(0 0 1)-oriented AgNiPd₂O₆ surface (space group C2/m); r2SCAN meta-GGA; surface energy: 0.49 J/m²
lithium nickel borate (LiNiBO₃) (space group P6̄); r2SCAN+U (remark: the magnetic order is undecided); net moment: 0.11 μB per atom